First-principles data

With PBE, we obtain for PbB2CGe in No. 46 (under an applied pressure of 9 GPa) a theoretical band gap of 0.00 eV.